DFT results

formula  symmetry  theory  remark  formation energy [eV per atom]
rhombohedral Mo<sub>3</sub>Ta<sub>3</sub>Sb<sub>2</sub>  R32  PBEsol  -  -0.11
cubic SnSr<sub>6</sub>S<sub>8</sub>  Fm-3m  PBEsol+D3  doubtful: it includes the strain energy of another functional's geometry  -2.02